Calculated properties

- tetragonal RbBa3Te3Br [P4/mmm]: HSE06 calculated minimum direct energy gap 2.44 eV, bandgap calculated with spin–orbit coupling (SOC) 2.15 eV
- orthorhombic TaNi6Te2(010) slab [Cmmm]: r²SCAN H2O adsorption energy ΔE_ads in the molecular state from r2SCAN -0.38 eV
- monoclinic Y5GaTe4(31-2) slab [C2/m]: RPBE (remark: on (31−2), N next to Y, H to Ga and Y) DFT-RPBE NH3 dissociation barrier starting from the gas-phase molecule 0.25 eV, RPBE activation energy for NH3* dissociation 0.99 eV, ETS for NH3 dissociation in RPBE 0.25 eV, RPBE dissociative adsorption energy of NH3 (adjacent fragments) -0.71 eV
- monoclinic Sn2Ta2O7 [P2_1/c]: r²SCAN density 6.50 g cm⁻³, energy above the convex hull of competing phases 74 meV atom⁻¹, E_coh 6.27 eV per atom; vs experiment: Sn2Ta2O7 (sukulaite, Fd-3m): density = 8.33 g/cm³ (synthetic)
- monoclinic Sc6B8NF [P2_1/m]: r²SCAN density 3.83 g cm⁻³, energy above the convex hull of competing phases 36 meV atom⁻¹, E_coh 6.23 eV per atom, DOS at EF 0.27 per eV per atom
- rhombohedral Li3Ta8Ir8Ga3Sn5 [R3m]: r²SCAN heat of formation -0.62 eV per atom
- monoclinic Mn2Fe5OF2 [P2/m]: r²SCAN (remark: the magnetic order is undecided) net magnetization 1.43 μB/atom
- orthorhombic Mg2Nb5Ir5Zn3Sb2(101) slab [Imm2]: r²SCAN (remark: may be polar) surface formation energy 1.81 J m⁻²
- trigonal ZrSi2N4 [P-3m1]: r²SCAN net magnetization 0.00 μB/atom
- monoclinic BaSi2O5 [C2/c]: HSE06 calculated minimum direct energy gap 6.57 eV
- rhombohedral Zr4W3Re5(0001) slab [R-3m]: r²SCAN surface formation energy 2.98 J m⁻²
- tetragonal ScHfSb(001) slab [I4/mmm]: r²SCAN work function Φ 2.84 eV
- orthorhombic ThSnSe3 [Cmcm], neutral vacant Se site (Va_Se): r2SCAN+rVV10 net magnetic moment of the vacancy supercell relative to the pristine supercell 0.00 Bohr magnetons
- BaSrBe4N4 [P4/mbm], (001) surface: band alignment in G0W0 (on r2SCAN's bands) G0W0 ionization potential 2.37 eV, one-shot GW electron affinity at the most stable facet -0.68 eV
- tetragonal In4PbBi2Te [P4mm]: r2SCAN+rVV10 density 8.32 g cm⁻³, energy above the convex hull of competing phases 75 meV atom⁻¹, E_coh 2.73 eV per atom, DOS at EF 0.41 per eV per atom
- tetragonal ordered Mg0.2Cd0.8Te [I-4m2], Na replacing Cd (Na_Cd): r2SCAN+rVV10, against HSE06's band edges energy separation between the deepest defect level and the nearest band edge 0.25 eV, dopant acceptor ionisation energy from the valence-band edge 0.25 eV
- hexagonal CuW2N3 [P-6m2]: r²SCAN heat of formation -0.41 eV per atom
- LiMg4RhF12 [I41md], (101) surface: r²SCAN (remark: may be polar) surface formation energy 0.89 J m⁻²
- hexagonal Sr2Ge(0001) slab [P-62m]: r²SCAN surface formation energy 0.63 J m⁻²
- monoclinic BeNiF6 [P2_1/c]: r2SCAN+rVV10 G 31 GPa, E 71 GPa
- orthorhombic TiB [Immm]: r²SCAN G 166 GPa, E 391 GPa; vs experiment: TiB (phase not stated): Young's modulus = 371 GPa (reinforcing phase in titanium alloy)
- rhombohedral Ba2Pb4(OH)2S5 [R-3m]: HSE06 calculated electronic band gap 1.41 eV
- triclinic Lu7YInAl7O24 [P-1]: PBE0 heat of formation -3.33 eV per atom
- trigonal Ti2W [P-3m1]: r²SCAN volume per atom 16.3 Å^3/atom